Computed values

InGa4BP6 (P1, no. 1), Pb-on-Ga substitution (site 1 of 4), 1 in 8 by r²SCAN → ΔE_sub 2.11 eV
CrB-type NbB, S-on-B substitution, 1 in 14 by GGA-PBEsol → ΔE_sub 1.63 eV
Rh2CuSi (P4/mmm, no. 123), In-on-Si substitution, 1 in 8 by HSE → ΔE_sub 2.35 eV
Ag4HgGe2S7 (Cc, no. 9), Si-on-Ge substitution (site 1 of 2), 1 in 4 by GGA-PBEsol → ΔE_sub -0.93 eV